orthorhombic Al₂InN₃ [Cmc2₁] was studied in r²SCAN, where its calculated width of the largest electronic gap close to E_F equals 2.602 eV and its calculated gap between the highest occupied and lowest unoccupied levels equals 2.602 eV.